Formula & Symmetry & Functional & Remark & Formation energy [eV per atom] \\
\hline
NiO$_6$PtSr$_2$ & R-3 & DFT-PBEsol & - & -1.61 \\
Al$_2$LuPt$_2$ & P4/nmm & DFT (LDA) & doubtful: it includes the strain energy of another functional's geometry & -1.05 \\
Hf$_4$Ru$_5$Zn & P4/mmm & optB88-vdW & - & -0.71 \\
Br$_2$Cl$_4$HfRb$_2$ & C2/m & PET-OMat-S (machine-learned potential) & - & -2.05 \\
Ni$_2$RhTa & P4/mmm & DFT-r2SCAN & - & -0.44 \\
orthorhombic TaCaNO2 & Imma, No. 74 & BLYP & doubtful: it includes the strain energy of another functional's geometry & -2.59 \\
Mn$_3$Ta$_5$ & P4/mmm & MACE-MPA-0 (machine-learned potential) & - & -0.22 \\
ordered Cs$_{0.5}$Li$_{0.5}$Hg$_2$Bi & P3m1 & DFT-PBEsol & - & -0.19 \\
Cu5Zn4Al & P4/mmm & DFT-HSE06 & doubtful: it includes the strain energy of another functional's geometry & -0.14 \\
tetragonal Cd1 Mg1 Pb1 S4 Zn1 & I-4, #82 & DFT-HSE06 & - & -0.85 \\
AgF$_3$Li$_2$ & P-3m1 & PET-MAD-S 1.6+D3(BJ) (machine-learned potential) & - & -2.53 \\
AgSc2AsSe2 & I-4m2 & WC & - & -0.92 \\
CoNi$_4$Pd$_2$Pt & P4/mmm & SevenNet-l3i5 (machine-learned potential) & - & 0.02 \\
Cu$_5$Pd$_4$ & I4/mmm & RPA@r2SCAN & doubtful: it includes the strain energy of another functional's geometry & -0.11 \\
B$_2$GeMgO$_6$ & R-3 & TM & - & -2.37 \\
GaMgPt & P-6m2 & SCAN+rVV10 & - & -0.81 \\
Mg6SSeTe4 & P3m1 & DFT-PBEsol & - & -0.96 \\
FeNb$_3$Zr & R3m & DFT-r2SCAN & - & 0.19 \\
Na2InGaTe4 & Amm2 & MACE-MPA-0 (machine-learned potential) & - & -0.57 \\
S$_4$Sn$_2$Te$_2$V & Cm & rev-vdW-DF2 & - & -0.46 \\
Al$_4$MgPt$_5$ & P4/mmm & DFT (LDA) & doubtful: it includes the strain energy of another functional's geometry & -0.94 \\
SrLa2Te2F4 & I4/mmm & SevenNet-0+D3(BJ) (machine-learned potential) & - & -3.17 \\
SnSb4Se7 & P-3m1 & optB88-vdW & - & -0.35 \\
Br$_6$Na$_2$Ru & R-3 & rev-vdW-DF2 & - & -1.06 \\
Hf3Nb3Ir2 & Pmm2 & r2SCAN-L & - & -0.46 \\
Mo$_2$Se$_2$Te$_4$V & P3m1 & DFT-HSE06 & doubtful: it includes the strain energy of another functional's geometry & -0.50 \\
La3Co2Zn2 & C2/m & PET-OMat-S (machine-learned potential) & - & -0.22 \\
S$_2$Sb$_6$Te$_7$ & C2/m & DFT (LDA) & doubtful: it includes the strain energy of another functional's geometry & -0.16 \\
B$_4$CrMn & P6/mmm & DFT-r2SCAN & doubtful & -0.30 \\
Mg2SnTe3 & P-3m1 & DFT-r2SCAN & - & -0.72 \\
Mo5Ni6Al & Immm & DFT-PBEsol & - & -0.08 \\
ZrAuF6 & Fm-3m & DFT-PBEsol & - & -2.50 \\